{"compound": "In3GaNAs3", "space_group": "Pmm2", "method": "DFT (PBEsol)", "crystallographic density D_x [g cm⁻³]": 5.856, "avg. NN distance r_NN [Å]": 2.415, "cell parameter a [Å]": 4.040, "b-axis length [Å]": 4.044, "unit-cell parameter c [Å]": 11.33, "mean N-site bond distance (CN = 4) [Å]": 2.270}
{"compound": "TaVN2", "space_group": "P-6", "system": "ε_[0001] = +0.75%, uniaxial", "method": "DFT (PBE)", "remark": "doubtful", "electronic density of states near the Fermi level (within about 0.4 eV) [states/eV per atom]": 0.259}
{"compound": "wurtzite MgSe", "method": "r2SCAN meta-GGA", "Voigt–Reuss–Hill shear modulus [GPa]": 17.60, "Young's modulus E in the Hill approximation [GPa]": 47.30, "stiffness matrix element C11 [GPa]": 75.93, "stiffness matrix element C12 [GPa]": 41.84, "stiffness matrix element C13 [GPa]": 35.17}
{"compound": "Fe3CoNi8", "space_group": "Pmmm", "method": "DFT (PBEsol)", "net spin moment [μB per atom]": 1.26}
{"compound": "CoAg", "space_group": "P-6m2", "method": "r2SCAN meta-GGA", "electronic density of states near the Fermi level (within about 0.2 eV) [states/eV per atom]": 0.481, "mean magnitude of the group velocity on the Fermi surface [10⁵ m/s]": 5.735, "spin polarisation near the Fermi level [%]": -46.51, "maximum site-projected spin moment [Bohr magnetons]": 1.990}
{"compound": "Sn4Ge3Si5", "space_group": "Cm", "method": "PET-OMAD-S (machine-learned potential)", "lowest zone-center optical phonon frequency (negative if imaginary) [1/cm]": 24.90}
{"compound": "InBNP", "space_group": "P3m1", "system": "-0.8% biaxial strain in the (0001) plane", "method": "PET-MAD-S 1.6+D3(BJ) (machine-learned potential)", "lowest zone-center optical phonon frequency (negative if imaginary) [1/cm]": 132.9}
{"compound": "NaInTe2", "space_group": "I4/mcm", "method": "r2SCAN meta-GGA", "calculated bandgap energy [eV]": 1.01}